Relaxed structures from a DFT study of these cases:
- tetrakis(dimethylamido)hafnium adsorbed on a full inhibitor layer of pinacolborane (bound by HBpin + H* → BC6H12O2* + H2; 3.3 per nm²) on amorphous HfO2 with 6.7 OH per nm²
- the reaction Hf(NMe2)4 → HfC8H24N4(H)* (in which the surface's O-H bond parts, with what it took from the surface in brackets; Hf(NMe2)4 = tetrakis(dimethylamido)hafnium) at a full inhibitor layer of pinacolborane (bound by HBpin + H* → BC6H12O2* + H2; 3.3 per nm²) on amorphous HfO2 with 6.7 OH per nm²
- the reaction O-H* + Hf(NMe2)4 → O-Hf(NMe2)3* + HNMe2 (Hf(NMe2)4 = tetrakis(dimethylamido)hafnium) at a full inhibitor layer of pinacolborane (bound by HBpin + H* → BC6H12O2* + H2; 3.3 per nm²) on amorphous HfO2 with 6.7 OH per nm²
- the reaction O-[C6H12BO2]* + Hf(NMe2)4 → O-Hf(NMe2)3* + [C6H12BO2]NMe2 (Hf(NMe2)4 = tetrakis(dimethylamido)hafnium) at a full inhibitor layer of pinacolborane (bound by HBpin + H* → BC6H12O2* + H2; 3.3 per nm²) on amorphous HfO2 with 6.7 OH per nm²
- tetrakis(dimethylamido)hafnium adsorbed on a full inhibitor layer of pinacolborane (bound by HBpin + H* → BC6H12O2* + H2; 3.3 per nm²), less one molecule per cell, on amorphous HfO2 with 6.7 OH per nm²
- the reaction Hf(NMe2)4 → HfC8H24N4(H)* (in which the surface's O-H bond parts, with what it took from the surface in brackets; Hf(NMe2)4 = tetrakis(dimethylamido)hafnium) at a full inhibitor layer of pinacolborane (bound by HBpin + H* → BC6H12O2* + H2; 3.3 per nm²), less one molecule per cell, on amorphous HfO2 with 6.7 OH per nm²
- the reaction O-[C6H12BO2]* + Hf(NMe2)4 → O-Hf(NMe2)3* + [C6H12BO2]NMe2 (Hf(NMe2)4 = tetrakis(dimethylamido)hafnium) at a full inhibitor layer of pinacolborane (bound by HBpin + H* → BC6H12O2* + H2; 3.3 per nm²), less one molecule per cell, on amorphous HfO2 with 6.7 OH per nm²
- the reaction O-H* + Hf(NMe2)4 → O-Hf(NMe2)3* + HNMe2 (Hf(NMe2)4 = tetrakis(dimethylamido)hafnium) at a full inhibitor layer of pinacolborane (bound by HBpin + H* → BC6H12O2* + H2; 3.3 per nm²), less one molecule per cell, on amorphous HfO2 with 6.7 OH per nm²

They can include metastable forms and reference structures, such as a clean host or a free molecule. Learned potentials proposed many of the starting structures, and made any amorphous part.

A slab (B4C32H82Hf29N4O71), relaxed in r2SCAN+rVV10 with the first 49 atoms held:
222
Lattice="11.0452 0 0 -0.3012 10.8186 0 0 0 35" pbc="T T F"
H 3.936 6.808 6
O 4.147 7.473 6.655
H 0.503 1.544 7.021
H 2.618 3.776 7.005
O 1.034 0.885 7.479
O 1.971 3.436 7.627
H 6.892 8.544 7.691
O 1.544 9.102 7.87
O 9.528 8.735 8.066
Hf 3.057 7.979 8.209
H 4.377 10.627 8.22
O 2.018 6.307 8.3
O 4.565 9.685 8.312
O 6.901 8.257 8.61
Hf -0.088 9.996 8.559
O 10.165 4.413 8.75
Hf 2.333 1.742 8.914
O 4.261 1.958 8.916
Hf 1.026 4.792 8.981
H 6.879 6.044 8.958
O 9.872 0.572 9.287
O 6.962 5.309 9.578
O 7.571 2.533 9.751
Hf 8.725 8.243 9.782
O 1.72 0.124 9.932
Hf 5.617 9.168 10.042
O 1.548 3.061 10.13
Hf 8.717 4.309 10.109
O 3.958 7.954 10.117
Hf 5.618 2.347 10.356
O 9.403 6.454 10.389
O 10.53 9.066 10.431
O 5.564 0.263 10.567
Hf 8.797 1.012 10.78
O 7.66 9.826 10.836
O 0.983 5.385 10.872
O 5.046 4.194 10.951
O 6.887 7.56 10.973
O 9.74 2.813 11.216
Hf 6.206 5.764 11.69
O 1.466 8.172 11.661
Hf 0.733 10.249 11.7
Hf -0.152 6.857 11.828
Hf 0.517 3.438 11.92
O 7.726 4.499 11.956
O 4.279 2.079 12.061
O 6.846 1.814 12.203
Hf 3.387 7.977 12.179
O 5.192 9.052 12.168
O 9.943 0.17 12.279
O 0.972 1.469 12.339
O 4.167 6.11 12.331
O 10.292 5.032 12.582
O 2.791 10.188 12.565
Hf 5.156 0.306 12.653
Hf 4.029 4.008 12.783
O 9.394 8.099 12.796
Hf 7.366 8.682 12.762
O 2.091 3.836 13.151
O 6.739 6.868 13.482
O 6.686 10.449 13.512
Hf 7.47 3.12 13.606
O 5.776 4.253 13.631
O 0.453 9.9 13.719
O 0.403 6.873 13.876
Hf 10.789 1.06 13.996
O -0.061 3.149 14.21
O 3.061 8.117 14.217
O 8.862 1.736 14.299
O 4.422 0.128 14.566
Hf 10.26 5.149 14.56
Hf 10.163 8.585 14.728
Hf 2.247 10.087 14.745
O 8.287 4.725 14.776
O 7.913 8.729 14.879
O 6.525 1.856 15.039
H 5.764 4.902 14.952
O 3.219 5.117 14.975
O 1.598 1.191 15.065
Hf 7.92 0.134 15.16
Hf 1.859 3.311 15.156
O 3.894 2.832 15.314
Hf 1.999 6.779 15.318
Hf 7.479 6.639 15.4
O 9.629 10.498 15.382
O 9.51 6.828 15.585
O 0.807 5.092 15.756
O 1.025 8.602 15.816
O 5.865 5.335 15.879
Hf 4.942 1.322 16.121
O 6.644 0.043 16.797
Hf 4.192 4.63 16.816
H 8.963 4.572 16.922
O 3.175 10.685 16.893
O 3.2 6.543 16.975
H 8.437 2.377 17.317
O 2.325 3.592 17.276
O 7.151 7.249 17.28
O 0.026 3.018 17.468
H 6.526 10.197 17.494
O 5.083 2.781 17.6
H 0.045 9.455 17.643
H 3.297 7.209 17.675
C 9.395 4.722 17.911
H 10.138 5.518 17.868
B 1.188 3.561 18.002
B 2.627 10.142 18.005
H 0.558 7.318 18.138
C 8.912 2.339 18.302
O 2.746 8.79 18.306
C 9.986 3.403 18.366
H 9.309 1.339 18.464
B 7.141 7.792 18.486
H 5.07 2.751 18.574
H 8.575 5.032 18.563
H 10.356 10.705 18.637
O 4.524 5.193 18.746
O 7.363 9.168 18.703
C -0.234 9.717 18.664
O 1.85 10.794 18.95
H 8.127 2.545 19.035
H 10.065 9.006 19.012
H 1.689 6.346 19.105
C 1.061 7.235 19.102
O 1.015 4.02 19.287
C 1.872 8.472 19.422
H 5.799 0.04 19.499
C 1.006 9.762 19.545
H 4.92 9.183 19.575
H 0.417 1.536 19.711
C 10.747 3.551 19.718
O 6.926 7.13 19.684
H 0.307 7.098 19.881
B 4.533 4.66 19.956
H 8.007 0.645 20.147
C 7.002 9.445 20.083
C 5.562 9.919 20.057
O 4.598 3.274 20.187
H 10.06 5.534 20.239
C 10.969 2.222 20.396
H 3.484 7.435 20.365
H 9.327 7.933 20.45
C 2.737 8.182 20.636
H 8.942 10.275 20.569
H 10.025 1.791 20.736
C 10.14 4.545 20.679
C 7.888 10.523 20.662
C 7.181 8.054 20.766
H 9.138 4.217 20.968
H 3.233 9.076 21.009
C 0.678 10.068 20.997
H 5.193 10.1 21.066
H -0.101 10.815 21.088
O 4.453 5.345 21.161
H 6.578 2.054 21.32
H 0.57 2.359 21.265
H 2.161 4.057 21.345
C 8.601 7.797 21.252
H 2.136 7.756 21.442
H 4.395 0.935 21.548
H 0.321 9.161 21.493
H 1.558 10.428 21.528
H 2.909 1.875 21.58
C 4.711 3.056 21.611
H 10.753 4.607 21.581
H 8.66 6.762 21.589
H 5.186 7.806 21.587
H 6.748 3.784 21.661
H 7.654 10.663 21.72
C 6.192 2.88 21.919
C 6.222 7.811 21.913
C 3.921 1.818 21.977
H 8.876 8.447 22.085
C 4.124 4.387 22.188
C 2.605 4.362 22.292
H 6.427 6.84 22.36
H 2.261 5.373 22.514
H 6.36 8.579 22.68
H 10.724 6.684 22.83
H 10.003 0.557 22.966
H 6.364 2.649 22.973
H 3.875 1.693 23.062
H 2.26 3.699 23.089
H 1.199 1.51 23.336
H 5.811 4.947 23.442
H 2.29 9.411 23.39
C 4.731 4.823 23.508
H 1.225 7.047 23.615
H 4.294 5.777 23.81
C 0.191 6.744 23.803
H 3.552 8.242 23.795
C 9.933 0.375 24.048
C 3.069 9.175 24.126
H 3.824 9.976 24.06
H 0.221 5.721 24.214
H 8.592 7.21 24.162
H 9.007 10.307 24.193
H 4.512 4.088 24.287
C 1.055 1.325 24.411
H 9.405 1.235 24.489
N 0.193 0.187 24.646
N 10.592 7.672 24.704
H 0.64 2.248 24.846
H 2.041 1.162 24.856
C 9.247 7.256 25.045
H 9.235 6.257 25.508
N 2.505 9.067 25.456
Hf 0.484 9.28 25.55
H 8.795 7.953 25.757
H 4.042 7.85 26.246
C 3.509 8.79 26.456
H 4.268 9.586 26.504
H 3.051 8.706 27.443
N -0.13 9.367 27.48
H 0.486 7.357 27.613
H 10.47 0.492 27.655
C 0.023 8.136 28.231
C 10.281 10.407 28.256
H 10.1 7.744 28.577
H 9.284 10.101 28.606
H 0.66 8.273 29.118
H -0.175 10.662 29.149

A slab (B4C32H82Hf29N4O71), relaxed in r2SCAN+rVV10 with the first 49 atoms held:
222
Lattice="11.0452 0 0 -0.3012 10.8186 0 0 0 35" pbc="T T F"
H 3.936 6.808 6
O 4.147 7.473 6.655
H 0.503 1.544 7.021
H 2.618 3.776 7.005
O 1.034 0.885 7.479
O 1.971 3.436 7.627
H 6.892 8.544 7.691
O 1.544 9.102 7.87
O 9.528 8.735 8.066
Hf 3.057 7.979 8.209
H 4.377 10.627 8.22
O 2.018 6.307 8.3
O 4.565 9.685 8.312
O 6.901 8.257 8.61
Hf -0.088 9.996 8.559
O 10.165 4.413 8.75
Hf 2.333 1.742 8.914
O 4.261 1.958 8.916
Hf 1.026 4.792 8.981
H 6.879 6.044 8.958
O 9.872 0.572 9.287
O 6.962 5.309 9.578
O 7.571 2.533 9.751
Hf 8.725 8.243 9.782
O 1.72 0.124 9.932
Hf 5.617 9.168 10.042
O 1.548 3.061 10.13
Hf 8.717 4.309 10.109
O 3.958 7.954 10.117
Hf 5.618 2.347 10.356
O 9.403 6.454 10.389
O 10.53 9.066 10.431
O 5.564 0.263 10.567
Hf 8.797 1.012 10.78
O 7.66 9.826 10.836
O 0.983 5.385 10.872
O 5.046 4.194 10.951
O 6.887 7.56 10.973
O 9.74 2.813 11.216
Hf 6.206 5.764 11.69
O 1.466 8.172 11.661
Hf 0.733 10.249 11.7
Hf -0.152 6.857 11.828
Hf 0.517 3.438 11.92
O 7.726 4.499 11.956
O 4.279 2.079 12.061
O 6.846 1.814 12.203
Hf 3.387 7.977 12.179
O 5.192 9.052 12.168
O 9.944 0.171 12.277
O 0.973 1.47 12.339
O 4.166 6.111 12.332
O 10.292 5.03 12.583
O 2.791 10.185 12.567
Hf 5.16 0.308 12.654
Hf 4.025 4.012 12.774
O 9.394 8.098 12.793
Hf 7.366 8.68 12.763
O 2.092 3.83 13.158
O 6.739 6.864 13.48
O 6.689 10.448 13.508
Hf 7.464 3.121 13.609
O 5.767 4.25 13.632
O 0.452 9.904 13.716
O 0.408 6.866 13.875
Hf 10.79 1.062 13.995
O -0.061 3.149 14.219
O 3.061 8.112 14.223
O 8.862 1.738 14.296
O 4.421 0.136 14.563
Hf 10.258 5.146 14.562
Hf 10.165 8.586 14.724
Hf 2.248 10.087 14.739
O 8.284 4.722 14.785
O 7.907 8.725 14.88
O 6.521 1.854 15.028
H 5.74 4.919 14.962
O 3.213 5.116 14.988
O 1.596 1.191 15.07
Hf 7.919 0.137 15.155
Hf 1.86 3.316 15.168
Hf 1.996 6.775 15.327
O 3.888 2.835 15.362
Hf 7.479 6.632 15.399
O 9.627 10.498 15.377
O 9.511 6.828 15.577
O 0.799 5.087 15.764
O 1.013 8.609 15.803
O 5.846 5.351 15.884
Hf 4.948 1.318 16.129
O 6.652 0.056 16.797
Hf 4.187 4.618 16.842
O 3.189 10.687 16.889
H 8.961 4.599 16.992
O 3.164 6.511 17.012
O 2.308 3.592 17.298
O 7.187 7.221 17.293
H 8.418 2.43 17.508
H 6.529 10.199 17.49
O 5.104 2.779 17.607
O 0.003 3.053 17.572
H -0.022 9.756 17.607
H 3.249 7.182 17.706
H 10.157 5.58 17.867
H 0.322 7.599 17.886
C 9.409 4.796 17.967
B 2.619 10.155 17.994
B 1.187 3.596 18.053
O 2.624 8.789 18.23
C 8.896 2.454 18.492
C 9.992 3.496 18.479
B 7.148 7.787 18.485
H 5.329 2.791 18.552
H 8.603 5.148 18.615
C -0.263 9.995 18.644
H 10.758 0.215 18.663
H 9.266 1.459 18.722
O 7.252 9.181 18.672
O 4.582 5.178 18.758
H 1.26 6.423 18.844
C 0.753 7.387 18.863
O 2.218 0.013 18.979
H 9.953 9.363 18.958
H 8.123 2.731 19.213
O 1.06 4.099 19.328
C 1.7 8.484 19.304
H 5.187 10.659 19.349
H 4.806 8.933 19.503
C 0.975 9.853 19.518
H -0.057 7.312 19.59
O 7.005 7.139 19.702
C 10.789 3.692 19.809
H 0.45 1.68 19.916
B 4.718 4.678 19.976
C 6.829 9.461 20.033
C 5.344 9.764 19.958
H 7.571 0.738 20.077
O 5.234 3.393 20.243
H 10.093 5.701 20.229
H 3.186 7.202 20.16
C 2.498 7.981 20.495
H 9.285 8.28 20.503
H 8.663 10.533 20.458
C -0.067 2.391 20.556
C 7.588 10.646 20.584
C 10.238 4.753 20.734
C 7.139 8.116 20.76
H 10.019 1.971 20.868
H 4.919 9.958 20.942
H 3.067 8.77 20.984
C 0.685 10.105 20.986
H 0.289 0.105 21.129
H 9.276 4.431 21.14
H 2.646 3.273 21.215
O 4.344 5.301 21.16
H 1.836 7.521 21.229
C 8.566 8.033 21.284
H 0.54 2.553 21.447
H 0.234 9.213 21.426
H 7.445 2.927 21.535
H 5.159 7.642 21.512
H 1.601 10.327 21.535
H 4.086 1.478 21.602
H -0.117 4.901 21.568
H 8.756 7.011 21.614
H 7.376 10.757 21.65
H 5.817 1.158 21.742
C 5.334 3.243 21.681
H 6.994 4.624 21.769
C 6.169 7.805 21.879
C 5.012 1.814 22.067
C 6.764 3.598 22.064
H 8.727 8.7 22.134
C 2.873 3.731 22.178
C 4.291 4.289 22.185
H 2.176 4.559 22.319
H 6.484 6.895 22.388
H 6.171 8.619 22.61
H 9.603 0.372 22.995
H 2.716 3 22.974
H 6.938 3.486 23.136
H 4.919 1.725 23.152
H 0.435 7.769 23.276
C 4.607 4.906 23.534
H 2.176 7.935 23.537
H 0.938 0.578 23.571
H 5.593 5.366 23.557
H 8.124 5.915 23.637
H 1.409 6.337 23.634
H 3.867 5.675 23.761
C 1.277 7.402 23.882
C 9.402 0.146 24.054
H 9.811 5.739 24.142
H 8.216 10.322 24.094
H 4.56 4.148 24.32
H 9.148 1.1 24.543
C 8.805 5.97 24.5
C 0.674 0.334 24.611
N 10.231 10.323 24.685
H 6.707 7.657 24.818
H 0.535 1.289 25.142
N 8.77 7.269 25.131
H 1.231 10.643 25.06
H 8.503 5.169 25.195
N 1.025 7.61 25.293
C 7.448 7.596 25.627
Hf 10.295 8.521 25.647
H 3.06 7.678 25.86
H 2.304 6.085 26.004
C 2.12 7.165 26.119
H 7.454 8.565 26.141
H 7.084 6.848 26.349
H 1.905 7.362 27.171
H 10.938 0.117 27.623
N 10.173 8.891 27.639
H 9.626 6.893 28.002
C 10.375 10.146 28.33
C 9.785 7.83 28.546
H 9.468 10.463 28.867
H 8.851 8.067 29.077
H 0.137 10.074 29.074
H 10.556 7.644 29.308

A slab (B4C32H82Hf29N4O71), relaxed in r2SCAN+rVV10 with the first 49 atoms held:
222
Lattice="11.0452 0 0 -0.3012 10.8186 0 0 0 35" pbc="T T F"
H 3.936 6.808 6
O 4.147 7.473 6.655
H 0.503 1.544 7.021
H 2.618 3.776 7.005
O 1.034 0.885 7.479
O 1.971 3.436 7.627
H 6.892 8.544 7.691
O 1.544 9.102 7.87
O 9.528 8.735 8.066
Hf 3.057 7.979 8.209
H 4.377 10.627 8.22
O 2.018 6.307 8.3
O 4.565 9.685 8.312
O 6.901 8.257 8.61
Hf -0.088 9.996 8.559
O 10.165 4.413 8.75
Hf 2.333 1.742 8.914
O 4.261 1.958 8.916
Hf 1.026 4.792 8.981
H 6.879 6.044 8.958
O 9.872 0.572 9.287
O 6.962 5.309 9.578
O 7.571 2.533 9.751
Hf 8.725 8.243 9.782
O 1.72 0.124 9.932
Hf 5.617 9.168 10.042
O 1.548 3.061 10.13
Hf 8.717 4.309 10.109
O 3.958 7.954 10.117
Hf 5.618 2.347 10.356
O 9.403 6.454 10.389
O 10.53 9.066 10.431
O 5.564 0.263 10.567
Hf 8.797 1.012 10.78
O 7.66 9.826 10.836
O 0.983 5.385 10.872
O 5.046 4.194 10.951
O 6.887 7.56 10.973
O 9.74 2.813 11.216
Hf 6.206 5.764 11.69
O 1.466 8.172 11.661
Hf 0.733 10.249 11.7
Hf -0.152 6.857 11.828
Hf 0.517 3.438 11.92
O 7.726 4.499 11.956
O 4.279 2.079 12.061
O 6.846 1.814 12.203
Hf 3.387 7.977 12.179
O 5.192 9.052 12.168
O 9.943 0.17 12.278
O 0.972 1.469 12.338
O 4.167 6.111 12.331
O 10.292 5.032 12.583
O 2.791 10.188 12.567
Hf 5.157 0.307 12.655
Hf 4.027 4.011 12.778
O 9.394 8.099 12.795
Hf 7.367 8.681 12.762
O 2.092 3.831 13.153
O 6.739 6.866 13.479
O 6.688 10.448 13.509
Hf 7.467 3.118 13.607
O 5.772 4.25 13.629
O 0.453 9.901 13.719
O 0.403 6.871 13.875
Hf 10.789 1.06 13.995
O -0.061 3.148 14.212
O 3.062 8.116 14.218
O 8.862 1.737 14.299
O 4.423 0.127 14.569
Hf 10.259 5.147 14.561
Hf 10.163 8.585 14.728
Hf 2.246 10.087 14.745
O 8.287 4.722 14.782
H 5.752 4.91 14.945
O 7.909 8.727 14.881
O 6.521 1.851 15.031
O 3.219 5.118 14.974
O 1.598 1.191 15.065
Hf 7.919 0.135 15.158
Hf 1.86 3.313 15.159
O 3.892 2.831 15.337
Hf 1.998 6.777 15.318
Hf 7.478 6.634 15.396
O 9.628 10.498 15.38
O 9.51 6.827 15.583
O 0.806 5.09 15.755
O 1.022 8.603 15.813
O 5.855 5.345 15.869
Hf 4.943 1.321 16.127
O 6.649 0.051 16.8
Hf 4.192 4.633 16.822
O 3.172 10.696 16.902
H 8.975 4.62 16.964
O 3.181 6.535 16.987
O 2.328 3.591 17.279
O 7.152 7.224 17.284
H 8.437 2.427 17.352
O 0.024 3.038 17.487
H 6.532 10.197 17.489
O 5.104 2.793 17.598
H 0.034 9.525 17.635
H 3.273 7.203 17.685
C 9.421 4.763 17.948
H 10.174 5.548 17.893
B 1.198 3.561 18.015
B 2.616 10.155 18.012
H 0.502 7.375 18.101
C 8.907 2.389 18.34
O 2.704 8.797 18.291
C 9.998 3.435 18.397
H 9.285 1.383 18.51
H 5.363 2.826 18.533
B 7.119 7.784 18.48
H 8.614 5.083 18.612
H 10.372 10.785 18.635
O 4.583 5.211 18.729
O 7.329 9.164 18.681
C -0.245 9.784 18.657
H 10.033 9.09 18.992
O 1.86 10.812 18.972
H 8.124 2.615 19.069
H 1.587 6.362 19.086
C 0.988 7.272 19.072
O 1.05 4.006 19.305
C 1.83 8.483 19.407
H 5.388 10.8 19.396
H 4.876 9.104 19.497
C 0.989 9.788 19.549
H 0.417 1.545 19.749
C 10.777 3.569 19.743
O 6.889 7.139 19.688
H 0.218 7.163 19.839
B 4.734 4.725 19.949
C 6.93 9.459 20.046
C 5.474 9.877 19.977
H 7.847 0.691 20.119
O 5.357 3.492 20.226
H 10.168 5.575 20.268
H 3.43 7.411 20.325
C 10.963 2.236 20.425
H 9.278 8.014 20.41
H 8.84 10.368 20.511
C 2.693 8.161 20.613
C 7.777 10.57 20.62
H 10.002 1.816 20.732
C 10.212 4.584 20.707
C 7.137 8.086 20.752
H 9.204 4.298 21.009
H 3.198 9.043 20.999
C 0.657 10.068 21.006
H 5.065 10.074 20.968
H 2.734 3.125 21.086
O 4.262 5.302 21.123
H -0.129 10.807 21.116
C 8.567 7.859 21.222
H 0.542 2.354 21.312
H 2.092 7.727 21.413
H 4.307 1.471 21.533
H 0.307 9.148 21.483
H 7.529 3.16 21.637
H 10.838 4.62 21.6
H 8.654 6.824 21.554
H 5.153 7.773 21.578
H 1.536 10.414 21.551
H 6.058 1.295 21.699
C 5.403 3.331 21.664
H 7.554 10.689 21.683
H 6.96 4.827 21.824
C 6.186 7.851 21.908
C 5.194 1.877 22.018
C 2.888 3.593 22.058
C 6.78 3.791 22.12
C 4.25 4.273 22.131
H 8.843 8.512 22.054
H 2.116 4.355 22.181
H 6.445 6.92 22.412
H 10.772 6.641 22.623
H 6.275 8.663 22.637
H 2.771 2.842 22.843
H 9.733 1.083 22.967
H 5.092 1.764 23.1
H 3.723 10.087 23.05
H 6.904 3.697 23.201
H 1.293 7.045 23.339
C 4.447 4.89 23.501
H 2.817 0.454 23.564
H 5.351 5.493 23.553
C 0.264 6.76 23.573
H 8.873 10.359 23.633
H 3.594 5.531 23.732
C 9.609 0.508 23.896
C 3.181 10.484 23.924
H 0.672 2.197 24.078
H 0.288 5.769 24.058
H 8.677 7.178 24.073
H 3.844 7.922 24.216
H 4.501 4.111 24.266
N 10.692 7.753 24.423
H 8.881 1.051 24.519
H 4.237 0.132 24.58
N 10.866 0.32 24.58
N 2.441 9.453 24.604
C 9.386 7.338 24.898
C 0.44 1.573 24.956
C 3.313 8.39 25.059
Hf 0.48 9.451 25.161
H 1.386 1.399 25.488
H 9.443 6.397 25.468
H 10.843 2.168 25.624
H 2.742 7.6 25.562
H 8.957 8.096 25.562
H 4.073 8.75 25.77
H 0.838 7.247 27.153
N 0.288 9.276 27.19
H 11.008 0.419 27.596
C 0.591 8.036 27.871
C -0.104 10.31 28.121
H 10.778 7.68 28.462
H 1.442 8.138 28.563
H 10.048 10.02 28.696
H 0.691 10.528 28.852

A slab (B4C24H58Hf28O71), relaxed in r2SCAN+rVV10 with the first 49 atoms held:
185
Lattice="11.0452 0 0 -0.3012 10.8186 0 0 0 32.5" pbc="T T F"
H 3.936 6.808 6
O 4.147 7.473 6.655
H 0.503 1.544 7.021
H 2.618 3.776 7.005
O 1.034 0.885 7.479
O 1.971 3.436 7.627
H 6.892 8.544 7.691
O 1.544 9.102 7.869
O 9.528 8.735 8.066
Hf 3.057 7.979 8.209
H 4.377 10.627 8.22
O 2.018 6.307 8.3
O 4.565 9.685 8.312
O 6.901 8.257 8.61
Hf -0.088 9.996 8.559
O 10.165 4.413 8.75
Hf 2.333 1.742 8.914
O 4.261 1.958 8.916
Hf 1.026 4.792 8.981
H 6.879 6.044 8.958
O 9.872 0.572 9.287
O 6.962 5.309 9.578
O 7.571 2.533 9.751
Hf 8.725 8.243 9.782
O 1.72 0.124 9.932
Hf 5.617 9.168 10.042
O 1.548 3.061 10.13
Hf 8.717 4.309 10.109
O 3.958 7.954 10.117
Hf 5.618 2.347 10.356
O 9.403 6.454 10.389
O 10.53 9.066 10.431
O 5.564 0.263 10.567
Hf 8.797 1.012 10.78
O 7.66 9.826 10.836
O 0.983 5.385 10.872
O 5.046 4.194 10.951
O 6.887 7.56 10.973
O 9.74 2.813 11.216
Hf 6.206 5.764 11.69
O 1.466 8.172 11.661
Hf 0.733 10.249 11.7
Hf -0.152 6.857 11.828
Hf 0.517 3.438 11.92
O 7.726 4.499 11.956
O 4.279 2.079 12.061
O 6.846 1.814 12.203
Hf 3.387 7.977 12.179
O 5.192 9.052 12.168
O 9.943 0.169 12.279
O 0.973 1.468 12.339
O 4.166 6.109 12.331
O 10.293 5.031 12.582
O 2.792 10.189 12.565
Hf 5.152 0.305 12.653
Hf 4.029 4.009 12.784
O 9.394 8.098 12.796
Hf 7.366 8.684 12.762
O 2.091 3.835 13.152
O 6.737 6.869 13.481
O 6.685 10.451 13.512
Hf 7.47 3.12 13.605
O 5.775 4.252 13.632
O 0.454 9.9 13.719
O 0.403 6.872 13.875
Hf 10.789 1.06 13.995
O -0.061 3.149 14.212
O 3.059 8.116 14.216
O 8.863 1.736 14.299
O 4.422 0.128 14.568
Hf 10.26 5.149 14.559
Hf 10.164 8.586 14.727
Hf 2.246 10.088 14.748
O 8.286 4.728 14.769
O 7.914 8.73 14.877
O 6.528 1.858 15.044
H 5.766 4.901 14.956
O 3.217 5.115 14.976
O 1.599 1.189 15.065
Hf 7.921 0.133 15.16
Hf 1.859 3.312 15.158
O 3.893 2.831 15.314
Hf 1.999 6.779 15.318
Hf 7.479 6.639 15.397
O 9.63 10.498 15.383
O 9.51 6.828 15.585
O 0.806 5.091 15.758
O 1.025 8.602 15.817
O 5.866 5.334 15.882
Hf 4.943 1.324 16.122
O 6.645 0.04 16.798
Hf 4.19 4.632 16.817
H 8.974 4.527 16.888
O 3.177 10.689 16.901
O 3.21 6.549 16.969
H 8.448 2.34 17.311
O 2.327 3.59 17.28
O 7.155 7.256 17.276
O 0.036 2.994 17.47
H 6.525 10.194 17.495
O 5.088 2.784 17.602
H 3.304 7.215 17.668
H 0.059 9.461 17.657
H 10.137 5.489 17.833
C 9.396 4.692 17.879
B 1.191 3.551 18.007
B 2.634 10.143 18.014
H 0.562 7.317 18.148
C 8.919 2.313 18.298
O 2.754 8.788 18.307
C 9.988 3.381 18.356
H 9.319 1.316 18.47
H 8.569 5.009 18.519
B 7.162 7.79 18.487
H 5.026 2.746 18.574
O 7.385 9.163 18.714
C -0.219 9.715 18.68
H 10.37 10.703 18.66
O 4.494 5.189 18.756
H 8.129 2.521 19.026
H 10.082 8.999 19.022
O 1.866 10.791 18.969
H 1.706 6.342 19.097
C 1.074 7.229 19.107
O 1.007 4.021 19.285
C 1.887 8.465 19.427
H 5.836 0.031 19.506
H 4.944 9.181 19.597
C 1.022 9.755 19.56
H 0.423 1.545 19.746
C 10.737 3.553 19.713
O 6.957 7.116 19.68
H 0.329 7.083 19.891
B 4.473 4.638 19.957
C 7.03 9.431 20.097
C 5.592 9.916 20.074
H 8.043 0.628 20.174
O 4.476 3.247 20.166
H 10.015 5.537 20.179
C 10.958 2.235 20.415
H 3.5 7.42 20.356
H 9.352 7.92 20.482
C 10.112 4.563 20.647
C 2.761 8.172 20.633
H 8.976 10.252 20.574
H 10.012 1.799 20.743
C 7.925 10.501 20.679
C 7.201 8.031 20.77
H 9.114 4.226 20.94
H 3.269 9.064 20.994
C 0.694 10.048 21.013
H 0.255 0.014 21.113
H 5.223 10.109 21.081
H 6.425 1.931 21.245
O 4.429 5.306 21.172
H 0.543 2.388 21.293
C 8.616 7.774 21.273
H 4.194 0.903 21.448
H 2.093 4.125 21.381
H 10.719 4.663 21.549
H 2.168 7.757 21.45
H 0.282 9.145 21.471
H 2.753 1.897 21.579
C 4.604 3.001 21.584
H 6.669 3.648 21.603
H 8.679 6.739 21.609
H 5.197 7.786 21.566
H 1.583 10.338 21.57
H 7.701 10.636 21.741
C 3.775 1.784 21.935
C 6.083 2.763 21.862
C 6.228 7.773 21.902
H 8.87 8.425 22.111
C 4.083 4.347 22.192
C 2.565 4.381 22.33
H 6.419 6.788 22.325
H 2.264 5.396 22.595
H 6.366 8.52 22.689
H 6.265 2.513 22.909
H 3.766 1.614 23.015
H 2.212 3.701 23.108
H 5.82 4.826 23.405
C 4.739 4.742 23.501
H 4.348 5.708 23.825
H 4.514 4.005 24.276
